ωB97X-D3(BJ) run on gaseous SbCl2(NHtBu)⁺, doublet, cation of: (tert-butylamido)dichloroantimony (remark: the ion is at best metastable) finished: NHtBu Hirshfeld spin population = 0.94